First-principles data

At the HSE06@PBE level, a 2D sheet of WSeTe (-1.2% in-plane biaxial strain) shows a calculated energy gap of 1.83 eV. According to DFT (PBEsol), Ba2ZrS4 (space group I4/mmm, tetragonal) (+1% (001) biaxial strain, out-of-plane dimension fixed) (remark: without LO-TO splitting) has a highest optical phonon frequency at Γ of 344 cm^-1.